DFT results

DFT-PBEsol gives TaNbO5 (tantalum niobium oxide) in #10 (biaxially strained by -0.75% in the (001) plane) a first-shell O bond distance (max.) of 2.127 Å and a relative change in the (001) interplanar spacing of 0.963 %.
DFT-PBE gives RuNbO4 in Cmmm (+0.8% biaxial strain in the (100) plane) a first-shell O bond distance (max.) of 2.069 Å and a relative change in the (100) interplanar spacing of -0.444 %.
DFT-PBE predicts that PbSrHfSnO6 in #47 (under an applied pressure of 9 GPa) has a first-shell O bond distance (max.) of 2.042 Å and a change in cell volume of -5.079 %.
DFT-PBEsol gives SnWO5 (tin tungsten oxide) in #6 ([001] axis strained uniaxially by +2.4%) a first-shell O bond distance (max.) of 2.147 Å and a mean lateral strain ε_lat of -0.254 %.
DFT-PBEsol gives ScBiO3 (scandium bismuth oxide) in #9 (biaxially strained by -2.4% in the (100) plane) a first-shell O bond distance (max.) of 2.427 Å and a relative change in the (100) interplanar spacing of 1.631 %.
DFT-PBEsol gives Pb3ZrTi2O9 (lead zirconium titanium oxide) in #6 (biaxially strained by +3.6% in the (001) plane) a first-shell O bond distance (max.) of 2.266 Å and a relative change in the (001) interplanar spacing of -2.209 %.
DFT-PBE predicts that GaAl3O6 (gallium aluminum oxide) in #8 ([100] axis strained uniaxially by +2%) has a first-shell O bond distance (max.) of 2.082 Å and a mean lateral strain ε_lat of -0.546 %.
r2SCAN+D3(BJ) gives MgSn5O6 (magnesium tin oxide) in #8 (under an applied pressure of 10 GPa) a first-shell O bond distance (max.) of 2.184 Å and a change in cell volume of -14.94 %.
DFT-PBEsol predicts that SrCaCo2O5 (strontium calcium cobalt oxide) in #47 (biaxially strained by -2.4% in the (001) plane) has a first-shell O bond distance (max.) of 1.994 Å and a relative change in the (001) interplanar spacing of 1.694 %.
DFT-r2SCAN gives Ag2CO3 (silver(I) carbonate) in #11 ([010] axis strained uniaxially by -1.6%) a first-shell O bond distance (max.) of 1.302 Å and a mean lateral strain ε_lat of 0.623 %.
DFT-PBEsol predicts that HfZr3O8 (hafnium zirconium oxide) in #12 ([010] axis strained uniaxially by -3%) has a first-shell O bond distance (max.) of 2.108 Å and a mean lateral strain ε_lat of 1.022 %.
rev-vdW-DF2 predicts that SnO (stannous oxide) in #36 (under an applied pressure of 6 GPa) has a first-shell O bond distance (max.) of 2.406 Å and a change in cell volume of -13.87 %.
DFT (LDA) predicts that Ta2SbVO10 in #6 (under an applied pressure of 20 GPa) has a first-shell O bond distance (max.) of 2.127 Å and a change in cell volume of -8.260 %.
DFT-r2SCAN predicts that TaNbW2O8 (tantalum niobium tungsten oxide) in #35 (biaxially strained by -1% in the (010) plane) has a first-shell O bond distance (max.) of 2.108 Å and a relative change in the (010) interplanar spacing of 0.399 %.
PBE+D3(BJ) predicts that CrO3 (chromium(VI) oxide) in #40 ([001] axis strained uniaxially by +1.5%) has a first-shell O bond distance (max.) of 1.756 Å and a mean lateral strain ε_lat of -0.409 %.
DFT-PBEsol gives AlGa3O6 (aluminum gallium oxide) in #8 (biaxially strained by -1% in the (010) plane) a first-shell O bond distance (max.) of 2.063 Å and a relative change in the (010) interplanar spacing of 0.585 %.
DFT-r2SCAN gives BaSrHfZrO6 in #10 (under an applied pressure of 8 GPa) a first-shell O bond distance (max.) of 2.079 Å and a change in cell volume of -4.463 %.
DFT-PBEsol gives α-V2O5 in Pmmn (+0.5% biaxial strain in the (100) plane) a first-shell O bond distance (max.) of 2.034 Å and a relative change in the (100) interplanar spacing of -0.288 %.
DFT-r2SCAN gives CsLuC2O6 in #15 ([100] axis strained uniaxially by +1%) a first-shell O bond distance (max.) of 1.290 Å and a mean lateral strain ε_lat of -0.309 %.
DFT-r2SCAN gives Hf2N2O in C2/c (-3% biaxial strain in the (001) plane) a first-shell O bond distance (max.) of 2.291 Å and a relative change in the (001) interplanar spacing of 2.795 %.
DFT-PBEsol gives SiO2 in Fddd (+1% uniaxial strain along [100]) a first-shell O bond distance (max.) of 1.628 Å and a mean lateral strain ε_lat of -0.314 %.
DFT-PBE gives Pb2InNbO6 (lead indium niobate) in #38 (biaxially strained by +2% in the (100) plane) a first-shell O bond distance (max.) of 2.722 Å and a relative change in the (100) interplanar spacing of -1.429 %.
DFT-PBEsol predicts that Ga2Al2GeO8 in Cm (-1% uniaxial strain along [001]) has a first-shell O bond distance (max.) of 2.049 Å and a mean lateral strain ε_lat of 0.361 %.
DFT-PBEsol gives PTaO4 in #65 ([010] axis strained uniaxially by +3%) a first-shell O bond distance (max.) of 1.756 Å and a mean lateral strain ε_lat of -0.393 %.
DFT-r2SCAN predicts that wolframite-type scandium niobate in #13 (biaxially strained by -1% in the (001) plane) has a first-shell O bond distance (max.) of 2.178 Å and a relative change in the (001) interplanar spacing of 0.836 %.
DFT-PBEsol gives fergusonite LaNbO4 in C2/c (+3% biaxial strain in the (001) plane) a first-shell O bond distance (max.) of 1.885 Å and a relative change in the (001) interplanar spacing of -2.750 %.
DFT-PBE gives ZrTi3O8 (zirconium titanium oxide) in #8 (biaxially strained by -2% in the (100) plane) a first-shell O bond distance (max.) of 2.188 Å and a relative change in the (100) interplanar spacing of 2.029 %.
DFT (LDA) predicts that HfGeO4 (hafnium germanate) in #65 has a first-shell O bond distance (max.) of 2.072 Å.
DFT-PBEsol predicts that LuAgV4O12 (lutetium silver vanadium oxide) in #2 (biaxially strained by +1% in the (001) plane) has a first-shell O bond distance (max.) of 2.036 Å and a relative change in the (001) interplanar spacing of -0.735 %.
DFT-PBEsol gives orthorhombic chromium orthovanadate (biaxially strained by +0.8% in the (010) plane) (remark: not the ground state) a first-shell O bond distance (max.) of 1.990 Å and a relative change in the (010) interplanar spacing of -0.803 %.
DFT-PBE predicts that MnZnO2 (manganese zinc oxide) in #26 (biaxially strained by -3% in the (001) plane) has a first-shell O bond distance (max.) of 2.047 Å and a relative change in the (001) interplanar spacing of 3.251 %.
DFT-PBE predicts that InGaAl2O6 (indium gallium aluminum oxide) in #8 (biaxially strained by -3% in the (100) plane) has a first-shell O bond distance (max.) of 2.237 Å and a relative change in the (100) interplanar spacing of 3.586 %.